At the PBE level, AlGa₄Sb₅ in No. 160 (remark: doubtful: the gap is so narrow that the bands may be inverted) shows an electron effective mass of 0.02 electron masses.

At the WC level, CdMgSe₄Zn₂ in No. 111 shows an electron effective mass of 0.11 electron masses.

At the PBE+D3 level, Zn4Sn2SiGeN8 in P1 shows an electron effective mass of 0.17 electron masses.

According to PBE, Ca₂K₅P₃ in No. 139 has an electron effective mass of 0.20 electron masses.

At the mBJ level, LuGaAl2O6 in R3 shows an electron effective mass of 0.44 electron masses.

At the LAK level, Pb2CdHg3Se2Te4 in Cm shows an electron effective mass of 0.25 electron masses.

According to r2SCAN+rVV10, a nanosheet of S₃SeW₂ in No. 6 (thickness 1 layer) has an electron effective mass of 0.31 electron masses.

According to rev-vdW-DF2, MgO₂Sn in No. 39 has an electron effective mass of 0.40 electron masses.